Computed values

compound  symmetry  case  functional  remark  result  experimental value
bare monoclinic HfO2(001)  -  ordered monolayer of the carboxylic acid C12H24O3 (R-COOH → RCOO* + H*, R = 11-hydroxyundecyl, H* on a surface anion), 3.79 molecules per nm², 1 per cell  r²SCAN+rVV10 on rev-vdW-DF2 geometries  this kind of calculation missed its lab check; such changes were mostly too negative; the surface may rebuild to a lower form; includes a rearrangement of the surface  vacuum level shift ΔE_vac on coating, excluding band bending -1.87 eV  -
cubic nickel  Fm-3m  (221) face, unreconstructed, vicinal to (111)  r²SCAN+rVV10 on rescaled PBEsol geometries  not checked against measurements  vacuum work function 4.64 eV  Ni (Fm-3m): work function 5.35 eV